DFT results

According to ωB97M-V without VV10//ωB97X-D3(BJ), gaseous Sn(hmds)(OH) (name: (bis(trimethylsilyl)amido)(hydroxo)tin) (remark: not checked against measurements) has a mean static electronic polarizability of 25.8 Å³.

At the ωB97M-V without VV10//ωB97X-D3(BJ) level, gaseous Sc(OH)(OEt)2 (name: diethoxo(hydroxo)scandium) (remark: not checked against measurements) shows a mean static electronic polarizability of 14.7 Å³.

At the ωB97M-V without VV10//ωB97X-D3(BJ) level, gaseous SnF(hmds) (name: (bis(trimethylsilyl)amido)fluorotin) (remark: not checked against measurements) shows a mean static electronic polarizability of 24.9 Å³.

At the ωB97M-V without VV10//ωB97X-D3(BJ) level, gaseous NbF5(SMe2) (name: (dimethyl sulfide)pentafluoroniobium) (remark: not checked against measurements) shows a mean static electronic polarizability of 13.2 Å³.